Crystal & Space group & System & Method & Remark & Result \\
\hline
C4H12O14P2Zn & P-1 & - & r2SCAN+rVV10 & - & rms displacement along one axis at 298 K (Zn) 0.109 Å; rms displacement along one axis at 298 K (H) 0.186 Å; rms displacement along one axis at 298 K (C) 0.136 Å; rms displacement along one axis at 298 K (P) 0.103 Å; rms displacement along one axis at 298 K (O) 0.145 Å \\
Ru2B3 & P63/mmc, #194 & B 1s XPS peak, reference: ZrB2, in space group 191 & DFT (r2SCAN) & - & binding energy from the Fermi level 188.25 eV; binding energy shift 0.35 eV; initial state part of the shift 0.57 eV; screening part of the shift -0.21 eV \\
BaSrMnTe3 & Cmcm, #63 & - & r2SCAN+rVV10 and PBEsol+U & - & electronic permittivity 6.68; ionic permittivity 5.19; refractive index 2.58; birefringence 0.088; reflectance below the gap 0.195; electronic polarisability 33.3 Å³ per formula unit \\
Zn3WN4 & I-42m, #121 & - & hybrid DFT (HSE06) & - & electronic permittivity 5.95; refractive index 2.44; birefringence 0.003; reflectance below the gap 0.175; electronic polarisability 14.4 Å³ per formula unit \\
cubic perovskite CsHgF3 & - & - & hybrid DFT (HSE06) & - & electronic permittivity 2.70; refractive index 1.64; birefringence 0.000; reflectance below the gap 0.059; electronic polarisability 8.34 Å³ per formula unit \\
Ba2HfZrO6 & Fm-3m & - & DFT (r2SCAN) & - & electron Frohlich coupling 2.26; electron polaron binding 160 meV; electron polaron mass 0.89 m_e; hole Frohlich coupling 4.06; hole polaron binding 294 meV; hole polaron mass 5.6 m_e \\
Sr2YMnS5 & Cmc21, #36 & at 600 K & DFT (r2SCAN) & - & lattice thermal conductivity within one 100 nm grain (a) 1.2 W/(m K); lattice thermal conductivity within one 100 nm grain (b) 0.43 W/(m K); lattice thermal conductivity within one 100 nm grain (c) 0.54 W/(m K) \\
titanium arsenide (TiAs) & P63/mmc, #194 & - & DFT (r2SCAN) & - & plasma energy 2.6 eV; root mean square Fermi speed 0.31 ×10⁶ m/s; coupling weighted logarithmic mean phonon energy 22 meV; coupling weighted root mean square phonon energy 26 meV; lambda times mean square phonon energy 130 meV²; phonon energy below which half of lambda lies 26 meV \\
TiGeO4 & P21/c, #14 & conduction-band electrons & r2SCAN + SOC & - & Seebeck coefficient at 900 K (doping 1e+18 per cm³) -740 μV/K; Seebeck coefficient at 900 K (doping 1e+19 per cm³) -542 μV/K; Seebeck coefficient at 900 K (doping 1e+20 per cm³) -348 μV/K; Seebeck coefficient at 900 K (doping 1e+21 per cm³) -181 μV/K \\
YAuGe & P63mc & - & DFT (r2SCAN) & without LO-TO splitting & highest zone-center phonon 199 cm⁻¹ \\
Sr2CaV2O8 & R-3m & holes & r2SCAN + SOC & - & Seebeck coefficient at 300 K (doping 1e+18 per cm³) 746 μV/K; Seebeck coefficient at 300 K (doping 1e+19 per cm³) 548 μV/K; Seebeck coefficient at 300 K (doping 1e+20 per cm³) 353 μV/K; Seebeck coefficient at 300 K (doping 1e+21 per cm³) 173 μV/K \\
ordered Sr0.5Ca0.5Al2O4 & Imm2, #44 & at 600 K & DFT (r2SCAN) & - & cubic forces at classical thermal displacements percent of harmonic 21; four phonon percent of heat carrying phonons scattering 22; tunnelling percent of conductivity 36 \\
wurtzite-derived Mg2SbN3 & - & - & hybrid DFT (HSE06) & - & electronic permittivity 4.74; refractive index 2.18; birefringence 0.089; reflectance below the gap 0.137; electronic polarisability 10.7 Å³ per formula unit \\
Cs3Na2SnP3 & Cmce, #64 & - & r2SCAN+rVV10 & - & rms displacement along one axis at 298 K (Cs) 0.155 Å; rms displacement along one axis at 298 K (Na) 0.138 Å; rms displacement along one axis at 298 K (Sn) 0.103 Å; rms displacement along one axis at 298 K (P) 0.118 Å \\
Ca2InN & Cmcm & - & DFT (r2SCAN) & without LO-TO splitting & highest zone-center phonon 484 cm⁻¹ \\
cascandite (CaScSi3O8(OH)) & - & - & DFT (r2SCAN) & - & strongest infrared line 2929 cm-1; strongest infrared line's intensity 3007 km/mol; total infrared intensity 14443 km/mol; highest polar longitudinal frequency 2982 cm-1 \\
In3AlP4 & P-43m & holes & HSE06 + SOC & - & Seebeck coefficient at 600 K (doping 1e+18 per cm³) 658 μV/K; Seebeck coefficient at 600 K (doping 1e+19 per cm³) 460 μV/K; Seebeck coefficient at 600 K (doping 1e+20 per cm³) 268 μV/K; Seebeck coefficient at 600 K (doping 1e+21 per cm³) 101 μV/K \\
KAgO & I4/mmm & at 300 K & DFT (r2SCAN) & - & frequency below which heat is carried (50%) 36 cm-1; frequency below which heat is carried (90%) 95 cm-1 \\
gold(III) oxide (Au2O3) & Fdd2, #43 & hole-type charge carriers & HSE06 + SOC & - & Seebeck coefficient at 300 K (doping 1e+18 per cm³) 663 μV/K; Seebeck coefficient at 300 K (doping 1e+19 per cm³) 465 μV/K; Seebeck coefficient at 300 K (doping 1e+20 per cm³) 274 μV/K; Seebeck coefficient at 300 K (doping 1e+21 per cm³) 113 μV/K \\
CoMnAlO4 & P4122, #91 & at 600 K & r2SCAN+U & - & median free path (heat carriers) 34 nm; median speed (heat carriers) 4.4 km/s; median lifetime (heat carriers) 6.7 ps \\
YScIn6 & P4/mmm, #123 & - & DFT (r2SCAN) & - & root mean square Fermi speed 0.81 ×10⁶ m/s; coupling weighted logarithmic mean phonon energy 12 meV; coupling weighted root mean square phonon energy 14 meV; lambda times mean square phonon energy 100 meV²; phonon energy below which half of lambda lies 12 meV; highest phonon energy 23 meV \\
Sr2AlGeP & P21/m, #11 & at 600 K & r2SCAN+rVV10 & - & frequency below which heat is carried (50%) 46 cm-1; frequency below which heat is carried (90%) 115 cm-1 \\
ZnNiPt2O6 & Cmmm, #65 & at 600 K & r2SCAN+U & - & lattice thermal conductivity (a) 10 W/(m K); lattice thermal conductivity (b) 8.0 W/(m K); lattice thermal conductivity (c) 14 W/(m K) \\
Ag2ZnSiTe4 & I-4, #82 & - & r2SCAN+rVV10 & - & rms displacement along one axis at 298 K (Ag) 0.174 Å; rms displacement along one axis at 298 K (Zn) 0.141 Å; rms displacement along one axis at 298 K (Si) 0.110 Å; rms displacement along one axis at 298 K (Te) 0.127 Å \\